First-principles data

Lu2TaNbO8 in No. 3; DFT (r2SCAN); calculated max. energy gap near EF: 4.019 eV; calculated HOMO-LUMO gap: 4.019 eV
Ta3NbO10 in No. 8, S dopant on an O site (S_O) (site 7 of 8), on 1 of 20 sublattice sites; PBE0@PBE; calculated max. energy gap near EF: 4.287 eV; calculated HOMO-LUMO gap: 4.287 eV
HfZrGeSnO8 in No. 82, neutral H in an interstitial position (H_i), 24-atom simulation cell; DFT-PBE (remark: doubtful); calculated max. energy gap near EF: 1.127 eV
AlBAs2 in R3m, Zn substituting for B, 1 in 7; PBE+D3; calculated max. energy gap near EF: 0.798 eV; calculated HOMO-LUMO gap: 0.000 eV
Al5P3As2 in No. 119; hybrid DFT (HSE06); calculated max. energy gap near EF: 2.197 eV; calculated HOMO-LUMO gap: 2.197 eV
Mg3S2Te in No. 156, Zn dopant on a Mg site (Zn_Mg) (next to 1 S and 3 Te), on 1 of 12 sublattice sites; HSE06@PBE; calculated max. energy gap near EF: 2.131 eV; calculated HOMO-LUMO gap: 2.131 eV
Ga2SeS, neutral S-on-Se antisite defect (S_Se) in a sheet, 32-atom simulation cell; DFT (LDA); calculated max. energy gap near EF: 2.042 eV; calculated HOMO-LUMO gap: 2.042 eV
HfTiO4 in No. 26, Zr dopant on a Hf site (Zr_Hf), on 1 of 4 sublattice sites; hybrid DFT (HSE06); calculated max. energy gap near EF: 4.331 eV; calculated HOMO-LUMO gap: 4.331 eV [expt.: HfTiO4 (orthorhombic, Pbcn): optical gap = 3.42 eV (film, annealed, indirect allowed transition, XPS Hf:Ti 0.38:0.62, optical absorption)]